PBEsol on r2SCAN+rVV10 geometries gives a short-circuited RuO$_{2}$(100)/Hf$_{0.5}$Zr$_{0.5}$O$_{2}$(001)/RuO$_{2}$(100) capacitor with a polar Pca2_1 film and O-terminated electrodes (8 cation planes thick, ordered alloy, rutile RuO2 strained to fit the film, abrupt single-domain model, polarization counted from cubic fluorite, with 1 O removed for each outermost cation at its top interface, polarized away from the top interface) (remark: not checked against measurements; an electrode reconstructed; sensitive to spin) an out-of-plane electric field in the film (negative if it opposes the polarization) of -2.3 MV/cm.
r2SCAN+rVV10 gives a wurtzite Zn$_{0.67}$Mg$_{0.33}$O(0001) film sandwiched between two Rh(111) electrodes under short-circuit boundary conditions (8-cation-layer monodomain film, zigzag-chain ordering of the minority cation, abrupt interfaces, face-centered cubic rhodium strained to match) (remark: not checked against measurements; a band edge is near the Fermi level in r2SCAN+rVV10, so carriers may spill into the film) an out-of-plane electric field in the film (negative if it opposes the polarization) of 3.1 MV/cm.
LDA on r2SCAN+rVV10 geometries predicts that a shorted capacitor of wurtzite Al0.67Sc0.33N (0001) on Ti-ended TiN(111) and under W(110) (8 cation planes thick, ordered alloy with zigzag chains of the rarer cation, rock-salt TiN and bcc W strained to fit the film, abrupt single-domain model, polarized toward the top interface) (remark: not checked against measurements; the bottom electrode is strained by up to 5.6%) has an out-of-plane electric field in the film (negative if it opposes the polarization) of 3.9 MV/cm.
r2SCAN+rVV10 predicts that a shorted capacitor of polar (Pca21) HfO2 (001) between Ta-ended TaC(111) electrodes (8 cation planes thick, rock-salt TaC strained to fit the film, abrupt single-domain model, polarization counted from cubic fluorite) (remark: not checked against measurements) has an out-of-plane electric field in the film (negative if it opposes the polarization) of 4.7 MV/cm.
RPBE on r2SCAN+rVV10 geometries predicts that a shorted capacitor of polar (Pca21) Hf0.5Zr0.5O2 (001) between W(110) electrodes (8 cation planes thick, ordered alloy, bcc W strained to fit the film, abrupt single-domain model, polarization counted from cubic fluorite, with Ti in place of the metal of the electrode's first plane at its top interface, polarized toward the top interface) (remark: not checked against measurements; a band edge is near the Fermi level in r2SCAN+rVV10, so carriers may spill into the film) has an out-of-plane electric field in the film (negative if it opposes the polarization) of -5.4 MV/cm.
PBEsol on r2SCAN+rVV10 geometries predicts that a slab of Pca2_1 Hf$_{0.5}$Zr$_{0.5}$O$_{2}$(111) in contact on both sides with the (111) surface of short-circuited platinum electrodes (6 cation planes thick, ordered alloy, fcc Pt strained to fit the film, abrupt single-domain model, polarization counted from cubic fluorite, with Al in place of all the outermost cations and 1/2 O removed for each outermost cation at its top interface, polarized away from the top interface) (remark: not checked against measurements; an electrode reconstructed) has an out-of-plane electric field in the film (negative if it opposes the polarization) of -0.4 MV/cm.
LDA on r2SCAN+rVV10 geometries gives a shorted capacitor of wurtzite Al0.86Sc0.14N (0001) between N-ended MoN(0001) electrodes (8 cation planes thick, ordered alloy with zigzag chains of the rarer cation, NiAs-type MoN strained to fit the film, abrupt single-domain model) (remark: not checked against measurements; an electrode reconstructed; sensitive to spin) an out-of-plane electric field in the film (negative if it opposes the polarization) of 3.8 MV/cm.
r2SCAN+rVV10 predicts that a Pca21 Hf$_{0.5}$Zr$_{0.5}$O$_{2}$(001) capacitor with SrO-terminated SrVO$_{3}$(001) electrodes under short-circuit boundary conditions (8 cation planes thick, ordered alloy, cubic perovskite SrVO3 strained to fit the film, abrupt single-domain model, polarization counted from cubic fluorite) (remark: not checked against measurements; the electrode is strained by up to 6.8%; sensitive to spin) has an out-of-plane electric field in the film (negative if it opposes the polarization) of 4.2 MV/cm.
TASK on r2SCAN+rVV10 geometries predicts that a short-circuited TiN(111)/Al$_{0.67}$Sc$_{0.33}$N(0001)/TiN(111) capacitor with a wurtzite film and Ti-terminated electrodes (8 cation planes thick, ordered alloy with zigzag chains of the rarer cation, rock-salt TiN strained to fit the film, abrupt single-domain model, with Hf in place of all the outermost cations at its top interface, polarized toward the top interface) (remark: not checked against measurements; the electrode is strained by up to 5.6%) has an out-of-plane electric field in the film (negative if it opposes the polarization) of 2.6 MV/cm.
RPBE on r2SCAN+rVV10 geometries gives a shorted capacitor of tetragonal (P4mm) PbTiO3 (001) between Cu(001) electrodes (16 cation planes thick, ending in TiO2 below and PbO above, fcc Cu strained to fit the film, abrupt single-domain model, polarized toward the top interface, reached by spontaneous reversal from the opposite polarity) (remark: not checked against measurements; the electrode is strained by up to 8.7%; a band edge is near the Fermi level in r2SCAN+rVV10, so carriers may spill into the film) an out-of-plane electric field in the film (negative if it opposes the polarization) of -2.1 MV/cm.
PBEsol on r2SCAN+rVV10 geometries predicts that a metal-ferroelectric-metal stack of (001)-oriented Pca2_1 HfO$_{2}$ and Co-terminated CoSi$_{2}$(001) at zero bias (ferroelectric: 8 cation layers, single domain, electrodes: fluorite-type CoSi$_{2}$ strained to the ferroelectric, interfaces: abrupt, polarization reference: cubic fluorite) (remark: not checked against measurements; the electrode is strained by up to 5.6%) has an out-of-plane electric field in the film (negative if it opposes the polarization) of 8.7 MV/cm.
PBEsol on r2SCAN+rVV10 geometries gives a shorted capacitor of polar (Pca21) Hf0.5Zr0.5O2 (001) between Ti-ended TiN(111) electrodes (8 cation planes thick, ordered alloy, rock-salt TiN strained to fit the film, abrupt single-domain model, polarization counted from cubic fluorite, with Nb in place of all the outermost cations and 1/2 O added for each outermost cation at its top interface, polarized toward the top interface) (remark: not checked against measurements) an out-of-plane electric field in the film (negative if it opposes the polarization) of 1.9 MV/cm.